Computed values

monoclinic InAl2Ga3N6 (#6)
functional: LDA
remark: doubtful: it includes the strain energy of another functional's geometry
InGa5N6–InAl5N6 mixing energy (Pm endmembers as reference): -3.899 meV/atom

FeMoSi2, (001)-oriented slab, thickness ≈ 9 Å, indices referred to the ordered cell, Ta substituted for the outermost Mo
functional: PBEsol
work function: 3.64 eV